r2SCAN+rVV10 run on bare cubic TaN(100), distorted, H2 adsorbed, in-plane cell area 1.54 nm² (remark: a structure isn't fully relaxed; the ideal slab's distortion is peculiar to this cell) finished: nearest-neighbour distance from the molecule's H to surface Ta = 2.24 angstrom, net molecular charge in the adsorbed state (Bader partitioning) = 0.00 e
ωB97X-D3(BJ) run on gaseous Cu(acac)(N2), name: (acetylacetonato)(dinitrogen)copper finished: zero-point vibrational energy = 3.288 eV
r2SCAN+rVV10 run on a free-standing (101) film of 5 cation layers cut from tetragonal (P42/nmc) ZrO2, indexed on a 3.6 × 3.6 × 5.2 Å cell, with 4 × (O replaced by NH) on each face per 45 Å² cell (remark: not checked against measurements) finished: layer-resolved ECoN averaged over both slab faces, cation layer 1 from the surface = 5.8, layer-resolved ECoN averaged over both slab faces, cation layer 2 from the surface = 7.0, layer-resolved ECoN averaged over both slab faces, cation layer 3 from the surface = 6.9
harmonic transition-state theory on rev-vdW-DF2 run on the reaction CCHCHCHCCHCHC* → CHCHCHC* + CCHCHC* on Rh(111) precovered with 4.0 N per nm², 1.01 nm² cell (remark: this method missed its lab check on clean surfaces' barriers; the layer rearranges into a higher form than its reference, and a lower one may exist) finished: log₁₀ of the forward rate constant k_f (s⁻¹) at 200 °C = -1.0, log₁₀ of the forward rate constant k_f (s⁻¹) at 300 °C = 1.6, log₁₀ of the forward rate constant k_f (s⁻¹) at 400 °C = 3.4, 300 °C reverse rate constant per site at unit coverages, log10(k/s⁻¹) = 4.5
DD-RSH-CAM run on zinc blende aluminium phosphide (space group F-43m, no. 216), point defect Si_P finished: minimum Si–Al interatomic distance in charge state +1 = 2.44 angstrom, Si displacement from the ideal lattice site, charge state +1 = 0.09 angstrom, minimum Si–Al interatomic distance in charge state 0 = 2.40 angstrom, Si displacement from the ideal lattice site, charge state 0 = 0.09 angstrom
r2SCAN+rVV10 run on beta-Si3N4 (0001) surface, 6.0 NH2/nm² + 6.0 NH/nm², reaction N-SiHCl2* + NH3 → N-SiHCl(NH2)* + HCl (co-reactant's ligand exchange; following N-H* + SiHCl3 → N-SiHCl2* + HCl; the grafted Si is bonded to one NH of the surface), in-plane supercell area 1.50 nm² (remark: this method missed its lab check on barriers) finished: forward reaction barrier from the adsorbed state = 0.46 eV, ΔE_TS with reactants at infinite separation as reference = 0.02 eV, overall activation energy, largest rise from any state to a later one, with desorption included = 0.92 eV
rev-vdW-DF2 run on CN adsorbed on Ni/Si-terminated NiSi(111) finished: net atoms-in-molecules (AIM) charge of the adsorbate = -0.85 e, work function change upon adsorption at one adsorbate per 1.16 nm² = 0.72 eV, harmonic ν_max of the adsorbate = 2163 cm^-1
r2SCAN ΔSCF on r2SCAN+rVV10 geometries run on clean amorphous InGaZnO4, surface Ga atom (bonded to 3 O, and to Co of the adsorbate; 1.9 Å below the adsorbate-free surface's top heavy atom) beside intact adsorbed CoCp(CO)2, surface coverage 0.86 nm⁻² (remark: its lab check passed, but had no case like this; one small patch, and a learned potential made the glass; a bond of the surface opens) finished: gallium 2p3/2 core-electron binding energy shift (ΔCEBE) from the same level in the substrate = -0.46 eV, initial-state part of BE(Ga 2p3/2) − BE(substrate Ga 2p3/2) = -0.10 eV, relaxation contribution to the Ga 2p3/2 chemical shift with respect to the substrate peak = -0.36 eV
r2SCAN ΔSCF on r2SCAN+rVV10 geometries run on OH-terminated amorphous SiO2 (4.1 OH nm⁻²), C atom (in C7H6O; bonded to 3 C) of reacted benzaldehyde (inserted into a surface Si-O bond), surface coverage 0.69 nm⁻² (remark: its lab check passed, but had no case like this; one small patch, and a learned potential made the glass; the surface is metastable, as it has a lower form; other products may be lower) finished: C 1s BE (vs. E_vac of the adsorbate-free surface, one-point calibration to experiment) = 290.26 eV
PBEsol ΔSCF on r2SCAN+rVV10 geometries run on pristine Mo(110), C atom (bonded to H and 2 C, and to Mo of the surface) of intact adsorbed acetylacetone (enol), surface coverage 0.89 nm⁻² (remark: not checked against measurements) finished: core-level C 1s binding-energy shift (relative to C bonded to H and 2 C in gaseous Hacac, after adding the adsorbate-free surface's work function) = -1.22 eV
PBEsol ΔSCF on r2SCAN+rVV10 geometries run on pristine Cu(111), surface Cu atom (bonded to 9 Cu, and to O of the adsorbate; 0.1 Å above the adsorbate-free surface's top heavy atom; one of 4 alike) beside intact adsorbed O3, surface coverage 1.14 nm⁻² (remark: at best metastable, as a reacted form is lower) finished: binding energy of the Cu 2p3/2 photoemission line (zero at the Fermi level, calibrated using one measured line) = 932.41 eV, copper 2p3/2 core-electron binding energy shift (ΔCEBE) from the same level in the substrate = -0.41 eV
LC-ωPBE-D3(BJ)/SMD//B3LYP-D4 run on the aqueous cleavage of the Si-Ge bond of SiH2(GeH3)-GeH3 (a cluster model of SiGe) by NH3, 3 further explicit waters, etchant at 1 mol/L, direct path with no adduct (remark: this method missed its lab check; ωB97M-V's barriers for Ge and SiGe are far above those from measured etch rates) finished: effective activation Gibbs energy at 25 °C (maximum rise above the lowest preceding minimum, reactants included) = 134.7 kJ/mol, log₁₀(k_TST/s⁻¹) per bond (25 °C, [etchant] = 1 M) = -10.8
harmonic transition-state theory on rev-vdW-DF2 run on Ta(CH3)3Cl2* + AlH(CH3)2* → Ta(CH3)3Cl* + AlH(CH3)2Cl* step on the (110) surface of Al3Ta with Al termination (remark: this method missed its lab check on barriers; DFT didn't follow the whole path) finished: 300 °C reverse rate constant per site at unit coverages, log10(k/s⁻¹) = -5.5
r²SCAN run on cubic In2O3 (space group Ia-3) in which Hf replaces 3.12% of the In atoms (9.5×10²⁰ cm⁻³), periodic array of neutral dopants, site beside 6 O, at the undoped r2SCAN lattice, site symmetry 2 (remark: not checked against measurements; another form is close in energy, and other methods may prefer it) finished: mean Hf nearest-neighbour bond length = 2.099 angstrom, shortest Hf nearest-neighbor distance = 2.051 angstrom, d_max(Hf–NN) = 2.171 angstrom, off-centre displacement of hafnium = 0.00 angstrom, average distance from the original host atom to its nearest neighbors before substitution = 2.189 angstrom, direction-averaged linear strain of the lattice at zero stress = 0.101 %
scalar-relativistic r2SCAN run on an isolated pair of neutral Br and Rb atoms, lowest electronic state found, head-on collision, by centre-of-mass energy (remark: not checked against measurements) finished: turning-point distance for a collision energy of 1000 eV = 0.622 angstrom, turning-point distance for a collision energy of 3000 eV = 0.4384 angstrom
B2GP-PLYP-D3(BJ)//ωB97X-D3(BJ) run on gas-phase dissociative ionization e⁻ + GeMe3(OSiH3) → GeMe2(OSiH3)⁺ + CH3 + 2 e⁻ (remark: not checked against measurements) finished: thermodynamic threshold energy at 0 K = 9.83 eV